Ta4N3 in I4/mmm, Si on Ta's site, vacancy-ordered rock-salt structure, the lowest of the inequivalent sites; RPBE on r2SCAN geometries (remark: not checked against measurements); heat of solution of silicon (references: bulk Si and bulk Ta) 2.04 eV
interstitial Pt in amorphous HfO2, net charge +2, Fermi energy at midgap, cell average over ground-state sites; HSE06 on r2SCAN geometries (remark: not checked against measurements; a learned potential made the glass; the glass settled further in some cells); dissolution energy with respect to a free Pt atom -2.63 eV
Ti5Si3 (pentatitanium trisilicide) in P63/mcm, one Br atom captured by the Ti monovacancy, energetically most favorable Ti site, Br adjacent to 5 Ti and 3 Si, including the cost of creating the vacancy, HBr as Br source with H2 as by-product, elemental Ti reference; r2SCAN+rVV10 on rescaled r2SCAN geometries (remark: not checked against measurements); E_sol (no ZPE) 2.68 eV; solution energy with zero-point vibrational energy (ZPVE) evaluated at the r2SCAN level 2.68 eV
amorphous TiSi2O6, one HCl molecule, at one cell's lowest site, centred 3.12 Å from the nearest atom of the undisturbed glass, closest contact H to O 2.18 Å; r2SCAN+rVV10 (remark: not checked against measurements; a learned potential made the glass; bonds of the glass change; for the intact gas, which may also react with the glass; counted from a lower form of the glass); solution energy (relative to the free gas, negative if bound) -0.44 eV; zero-point energy correction to the solution energy 0.05 eV
single Co impurity atom in a bond-switched amorphous SiO2 network at ordinary density, charge state 0, averaged over the lowest-energy site in each cell; HSE06 on r2SCAN geometries (remark: not checked against measurements; the glass is a bond-switching model); dissolution energy with respect to a free Co atom -0.36 eV
RuO2 (ruthenium dioxide) in P42/mnm, one He atom captured by the Ru monovacancy, 6 O neighboring He, counting the cost of forming the Ru vacancy, chemical potentials from gas-phase He and elemental Ru; r2SCAN (remark: not checked against measurements; run without spin, though r2SCAN would give the crystal moments); E_sol (no ZPE) 4.44 eV; E_sol (with ZPE) 4.52 eV
Ni2Si (dinickel silicide) in Pnma, substitutional Sn on the Ni site, most stable of the symmetry-inequivalent sites; optB86b-vdW on r2SCAN geometries (remark: not checked against measurements); heat of solution of tin (references: bulk Sn and bulk Ni) 3.46 eV
TaN (tantalum nitride) in P-6m2, substitutional vanadium on the Ta site, chemical-potential range limited by precipitation of the pure elements or by vacancies forming spontaneously, without other compounds as competing phases; optB86b-vdW on r2SCAN geometries (remark: not checked against measurements); defect formation energy of dissolved V, Ta-rich chemical potentials, bulk V reference 0.23 eV; defect formation energy of dissolved V, N-rich chemical potentials, bulk V reference -2.44 eV
AuAl2 (purple plague) in Fm-3m, substitutional Os on the Au site, chemical-potential range limited by precipitation of the pure elements or by vacancies forming spontaneously, without other compounds as competing phases; RPBE on r2SCAN geometries (remark: not checked against measurements); defect formation energy of dissolved Os, Au-rich chemical potentials, bulk Os reference 0.36 eV; defect formation energy of dissolved Os, Al-rich chemical potentials, bulk Os reference -0.90 eV
MoC (molybdenum monocarbide) in P-6m2, substitutional Rh on the C site; r2SCAN (remark: not checked against measurements); defect formation energy of dissolved Rh, carbon chemical potential from diamond, Rh from its bulk 6.38 eV
RhSi (rhodium silicide) in Pnma, P interstitial, ground-state site, P source gas: P2; PBEsol on rescaled r2SCAN geometries (remark: not checked against measurements; the lowest interstitial has a host atom off its site, which may take a high barrier to reach; in the undisturbed crystal it would dissolve less, bind to vacancies more strongly and perhaps move faster); E_sol (no ZPE) 1.54 eV; solution energy with zero-point vibrational energy (ZPVE) evaluated at the r2SCAN level 1.57 eV
NiSi2 in Fm-3m, O trapped at a vacancy of Ni, O next to 2 Si, including the vacancy's formation, O taken from O2 gas, removed Ni referred to the pure element; PBEsol on rescaled r2SCAN geometries (remark: not checked against measurements); E_sol (no ZPE) 0.37 eV; solution energy with zero-point vibrational energy (ZPVE) evaluated at the r2SCAN level 0.41 eV
IrAl in Pm-3m, substitutional W on the Al site; r2SCAN (remark: not checked against measurements; the ideal crystal is unstable in this method; may not be converged with the cell's size); heat of solution of tungsten (references: bulk W and bulk Al) 4.40 eV
RuTi in Pm-3m, Be on Ru's site; optB86b-vdW on r2SCAN geometries (remark: not checked against measurements); heat of solution of beryllium (references: bulk Be and bulk Ru) 1.48 eV
interstitial Pd in amorphous Cu50Ta50, relaxed from the largest voids, site-averaged; PBEsol on r2SCAN geometries (remark: not checked against measurements; a learned potential made the glass); solution energy with respect to elemental bulk Pd -0.20 eV; saddle-point energy of the lowest-barrier hop relative to bulk Pd 1.14 eV
Ti (titanium) in P63/mmc, substitutional Pd impurity; optB86b-vdW on r2SCAN geometries (remark: not checked against measurements); Pd defect formation energy (reference: elemental bulk Pd) -0.90 eV
Ti3SiC2 (titanium silicon carbide) in P63/mmc, Be interstitial; RPBE on r2SCAN geometries (remark: not checked against measurements); Be defect formation energy (reference: elemental bulk Be) 0.40 eV
Mo3Al in Pm-3n, substitutional Pd on the Mo site, chemical-potential range limited by precipitation of the pure elements or by vacancies forming spontaneously, without other compounds as competing phases; r2SCAN (remark: not checked against measurements); defect formation energy of dissolved Pd, Mo-rich chemical potentials, bulk Pd reference 0.94 eV; defect formation energy of dissolved Pd, Al-rich chemical potentials, bulk Pd reference 0.60 eV
ZrC (zirconium carbide) in Fm-3m, F interstitial, most stable configuration, F chemical potential from HF (reactant) and H2 (product); PBEsol on rescaled r2SCAN geometries (remark: not checked against measurements); E_sol (no ZPE) 2.15 eV; solution energy with zero-point vibrational energy (ZPVE) evaluated at the r2SCAN level 2.09 eV
ZrN in Fm-3m, interstitial Ir; optB86b-vdW on r2SCAN geometries (remark: not checked against measurements; it pushes an atom of N off its site); Ir defect formation energy (reference: elemental bulk Ir) 8.66 eV
ZrB2 (zirconium diboride) in P6/mmm, substitutional Os on the B site, chemical-potential range limited by precipitation of the pure elements or by vacancies forming spontaneously, without other compounds as competing phases; r2SCAN (remark: not checked against measurements; may not be converged with the cell's size); defect formation energy of dissolved Os, Zr-rich chemical potentials, bulk Os reference 4.78 eV; defect formation energy of dissolved Os, B-rich chemical potentials, bulk Os reference 6.38 eV
glassy Ta3N5, one H2 molecule, energetically preferred site in one glass model, centered 2.58 Å from the nearest atom of the unperturbed network, closest approach H–N at 2.45 Å; PBE0-D3(BJ) on r2SCAN+rVV10 geometries (remark: not checked against measurements; a learned potential made the glass; for the intact gas, which may also react with the glass); solution energy (relative to the free gas, negative if bound) 0.02 eV
an extra Co atom in amorphous MgAl2O4, charge 0, mean over cells' lowest sites; r2SCAN (remark: not checked against measurements; a learned potential made the glass); solution energy with respect to elemental bulk Co 3.09 eV; dissolution energy with respect to a free Co atom -1.54 eV
extra Pt atom in organosilicate glass (SiCOH), CH2 bridge fraction 25%, charge state 0, averaged over the lowest-energy site in each cell; PBEsol on r2SCAN geometries (remark: not checked against measurements; the glass is a bond-switching model); solution energy with respect to elemental bulk Pt 2.46 eV; dissolution energy with respect to a free Pt atom -3.96 eV
Ta5N6 in P63/mcm, substitutional Pt on the N site; optB86b-vdW on r2SCAN geometries (remark: not checked against measurements); Pt impurity formation energy, referenced to bulk Pt and N2 4.12 eV
TiSi2 in Cmcm, Nb on Ti's site; RPBE on r2SCAN geometries (remark: not checked against measurements); heat of solution of niobium (references: bulk Nb and bulk Ti) 0.36 eV